* S2Br2 in Aea2: r2SCAN+D4 magnetic moment 0.00 μB/atom
* tetragonal CuAlI$_{4}$ in I-4, No. 82: DFT-PBE magnetic moment 0.00 μB/atom
* monoclinic SrCa$_{2}$WO$_{6}$ in Pc, No. 7: PBE0 magnetic moment 0.00 μB/atom
* NaMn2AsS in Amm2: DFT-r2SCAN magnetic moment 0.00 μB/atom
* Ge3VO8 in Pmmm: DFT-r2SCAN magnetic moment 0.00 μB/atom
* tetragonal EuTcH$_{8}$ in P4/nnc, No. 126: DFT-r2SCAN magnetic moment 0.60 μB/atom
* Li2Yb3MgSn3 in P-6m2: DFT-r2SCAN magnetic moment 0.00 μB/atom
* orthorhombic W$_{2}$BeB in Amm2, No. 38: DFT-PBE magnetic moment 0.00 μB/atom
* orthorhombic ScIrSi$_{2}$ in Pnma, No. 62: DFT-r2SCAN magnetic moment 0.00 μB/atom
* hexagonal LiSrP in P-6m2, No. 187: LAK magnetic moment 0.00 μB/atom
* tetragonal NaAuF$_{4}$ in I4/mcm, No. 140: DFT-r2SCAN magnetic moment 0.00 μB/atom
* monoclinic NaSrAlP$_{2}$ in P2$_{1}$/c, No. 14: DFT-PBE magnetic moment 0.00 μB/atom
* Gd4Ni4Si7 in Cmcm: DFT-r2SCAN (remark: the magnetic order is undecided) magnetic moment 0.00 μB/atom
* LiSmSe2 in #166: DFT-PBE (remark: 4f moments left out) magnetic moment 0.00 μB/atom
* orthorhombic VSbO$_{3}$ in Pnma, No. 62: r2SCAN+U magnetic moment 0.40 μB/atom
* monoclinic GaH$_{2}$(BH$_{4}$) in P2$_{1}$, No. 4: r2SCAN+D4 magnetic moment 0.00 μB/atom
* orthorhombic LiFe$_{2}$NbO$_{6}$ in Fdd2, No. 43: r2SCAN+U magnetic moment 0.00 μB/atom
* cubic RbMnN$_{2}$ in Fd-3m, No. 227: DFT-PBE magnetic moment 0.00 μB/atom
* tetragonal Rh$_{2}$PtGa in I4/mcm, No. 140: DFT-r2SCAN magnetic moment 0.00 μB/atom
* BaSnF6 in Fm-3m: DFT-PBE magnetic moment 0.00 μB/atom
* monoclinic Na$_{2}$(N$_{3}$)F in C2/c, No. 15: DFT-r2SCAN magnetic moment 0.00 μB/atom
* cubic Cs$_{2}$ThMoO$_{6}$ in Fm-3m, No. 225: DFT-HSE06 magnetic moment 0.00 μB/atom
* orthorhombic KNaNi$_{2}$O$_{4}$ in Pmm2, No. 25: r2SCAN+U magnetic moment 0.00 μB/atom
* tetragonal CuSc$_{2}$O$_{4}$ in I4/mmm, No. 139: r2SCAN+rVV10 magnetic moment 0.00 μB/atom